formula, symmetry, system, method, remark, result
monoclinic HfO2, P21/c, "Si on Hf's site, charge +1, spin 1/2, about C1 symmetry, nucleus: O with 3 Hf at 2.07 to 2.15 Å, 4.2 Å from the atom with the most spin", HSE06, -, a_iso(¹⁷O) -4.15 MHz; A_dip(¹⁷O) (A∥ = A_iso + 2A_dip) -2.11 MHz; ¹⁷O NQCC -1.11 MHz; EFG asymmetry parameter η 0.43; net unpaired spin inside the atomic Voronoi polyhedron 0.011 electrons; atomic s spin population ρ_s (PAW sphere) 0.001 electrons
monoclinic indium gallium zinc oxide InGaZnO4, P2/m, "Se atom occupying an O lattice site (Se_O), Ga and Zn ordered in rows, charge +3, spin 1/2, on the O site with 1 Ga and 3 In at a mean 2.15 Å, about C1 symmetry, nucleus: O with 1 Se at 1.84 Å, 1 Ga at 1.93 Å and 1 Zn at 2.11 Å, 1.84 Å from the atom with the most spin", HSE06, this charge is never the stable one, a_iso(¹⁷O) -2.84 MHz; A_dip(¹⁷O) (A∥ = A_iso + 2A_dip) -7.70 MHz; ¹⁷O NQCC -7.39 MHz; EFG asymmetry parameter η 0.65; net unpaired spin inside the atomic Voronoi polyhedron 0.036 electrons; atomic s spin population ρ_s (PAW sphere) 0.001 electrons
monoclinic ZrO2, P21/c, "N on O's site next to interstitial H, charge +1, spin 1/2, on the O site with 3 Zr at a mean 2.09 Å, about C1 symmetry, nucleus: O with 3 Zr at 2.06 to 2.16 Å, 2.64 Å from the atom with the most spin", r2SCAN on HSE06 geometries, this charge is never the stable one; in a test radical the isotropic part was over 25% off the all-electron value, a_iso(¹⁷O) -25.4 MHz; A_dip(¹⁷O) (A∥ = A_iso + 2A_dip) -15.1 MHz
α-quartz SiO2, P3221, "Sn-B pair (Sn_Si–B_Si), charge 0, spin 1/2, about C1 symmetry, nucleus: O with 2 Si at 1.60 to 1.61 Å, 4.34 Å from the atom with the most spin", DD-PBE0 on HSE06 geometries, -, a_iso(¹⁷O) -1.33 MHz; A_dip(¹⁷O) (A∥ = A_iso + 2A_dip) -2.34 MHz; ¹⁷O NQCC -5.80 MHz; net unpaired spin inside the atomic Voronoi polyhedron 0.011 electrons
corundum (Al2O3), -, "vacancy-Si pair (V_Al–Si_Al), charge 0, spin 1, about C1 symmetry, nucleus: O with 3 Al at 1.77 to 1.85 Å, 3.11 Å from the atom with the most spin", DD-PBE0 on HSE06 geometries, -, a_iso(¹⁷O) -4.66 MHz; A_dip(¹⁷O) (A∥ = A_iso + 2A_dip) -3.00 MHz; net unpaired spin inside the atomic Voronoi polyhedron 0.034 electrons
c-In2O3, -, "vacancy-Mg pair (V_In–Mg_In), charge -1, spin 1/2, on the In site with 6 O at a mean 2.18 Å and the In site with 6 O at a mean 2.19 Å, about C1 symmetry, nucleus: O with 1 O at 1.31 Å and 2 In at 2.42 to 2.49 Å, 1.31 Å from the atom with the most spin", HSE06, -, a_iso(¹⁷O) -46.3 MHz; A_dip(¹⁷O) (A∥ = A_iso + 2A_dip) -78.4 MHz; ¹⁷O NQCC -13.9 MHz; EFG asymmetry parameter η 0.86; net unpaired spin inside the atomic Voronoi polyhedron 0.445 electrons; atomic s spin population ρ_s (PAW sphere) 0.008 electrons
cubic Y2O3, Ia-3, "interstitial O, charge +1, spin 1/2, about C1 symmetry, nucleus: O with 4 Y at 2.22 to 2.33 Å, 2.94 Å from the atom with the most spin", DD-PBE0 on HSE06 geometries, -, a_iso(¹⁷O) -3.44 MHz; A_dip(¹⁷O) (A∥ = A_iso + 2A_dip) -3.28 MHz; ¹⁷O NQCC -0.94 MHz; net unpaired spin inside the atomic Voronoi polyhedron 0.017 electrons
zircon-type HfSiO4, -, "Si monovacancy (V_Si), charge -1, spin 1/2, about C1 symmetry, nucleus: O with 2 Hf at 1.95 to 1.96 Å, 2.49 Å from the atom with the most spin", PBEsol on HSE06 geometries, -, a_iso(¹⁷O) -20.9 MHz; A_dip(¹⁷O) (A∥ = A_iso + 2A_dip) -8.26 MHz; net unpaired spin inside the atomic Voronoi polyhedron 0.052 electrons